First-principles data

Formula  Space group  Functional  Remark  E_form [eV/atom]
tetragonal LaTaN₂Se  P4mm  PET-OMat-S (machine-learned potential)  -  -1.4
trigonal Mg₂PbHgTe₄  P3m1  SevenNet-0+D3(BJ) (machine-learned potential)  -  -0.5
trigonal Sn₂CdS₂Se  P3m1  rev-vdW-DF2  -  -0.5
Rh3CuAl4  P4/mmm  r2SCAN meta-GGA  -  -0.9
orthorhombic CsRbCaClI₃  Imm2  PET-MAD-S 1.6 (machine-learned potential)  -  -2.1
rhombohedral ordered Mg₀.₈Zn₀.₂Te  R3m  r2SCAN meta-GGA  -  -0.9
MgCu2SnSSe3  Cm  PET-OMat-S (machine-learned potential)  -  -0.5
orthorhombic TaNbRh₂In  Cmcm  r2SCAN meta-GGA  -  -0.4
orthorhombic TiNbAl₄  Amm2  SevenNet-l3i5 (machine-learned potential)  -  -0.4
monoclinic BaRaPdO₃  C2/c  DFT-LDA  doubtful: it includes the strain energy of another functional's geometry  -2.2
KSrMgIn  F-43m  vdW-DF-cx  doubtful: it includes the strain energy of another functional's geometry  -0.1
trigonal HfPt₂Se₃Te₃  P3m1  DFT-LDA  doubtful: it includes the strain energy of another functional's geometry  -0.5
rhombohedral Ca₂BiBr  R3̄m  DFT (PBEsol)  -  -1.3
tetragonal Ru₂CuAl  P4/mmm  MS-PBEl  -  -0.2
tetragonal Y₂OsAgC  P4/mmm  r2SCAN meta-GGA  -  -0.5
Na3RbAg2Bi2  Pm  PET-OMat-S+D3(BJ) (machine-learned potential)  -  -0.2
orthorhombic SrAlGaPo₄  I222  PET-MAD-S 1.6 (machine-learned potential)  -  -0.7
tetragonal CsAuC₂  P4/mmm  RPA@r2SCAN  -  0.1
orthorhombic LaTaO₄  -  vdW-DF  -  -3.5
cubic Ba₂GaTaO₆  Fm3̄m  r2SCAN+rVV10  -  -3.1
tetragonal LaAu₂GeSi  I4mm  HSE06 hybrid DFT  -  -0.7
trigonal Ga₂Al₄N₅P  P3m1  AM05  doubtful: it includes the strain energy of another functional's geometry  -0.9
monoclinic K₂SnSeTe  P2₁/m  HSE06 hybrid DFT  -  -0.9
trigonal HfNb₃Mo₂N₆  P3m1  PET-OMAD-S (machine-learned potential)  -  -1.1
rhombohedral Ta₂PtCu₃  R3̄m  r2SCAN+SOC  -  -0.1
orthorhombic ordered Ba₁.₅Sr₀.₅CoPdN  Fmmm  DFT (PBEsol)  -  -0.5
tetragonal Zr₅Ni₃  P4/mmm  WC  doubtful: it includes the strain energy of another functional's geometry  -0.3
tetragonal Ag₂AlBSe₄  I4̄  PET-OMAD-S (machine-learned potential)  -  -0.3
tetragonal MgLa₂GaN  P4/mmm  SevenNet-l3i5 (machine-learned potential)  -  -0.8
hexagonal Lu₄SnC₂Sb  P6̄m2  BEEF-vdW  -  -0.6
monoclinic ordered Zn₀.₇₅Cd₀.₂₅Se₀.₂₅S₀.₅Te₀.₂₅  Cm  r2SCAN+D3(BJ)-ATM  -  -0.8
monoclinic NaAgAsCl₆  C2  DFT-LDA  doubtful: it includes the strain energy of another functional's geometry  -0.9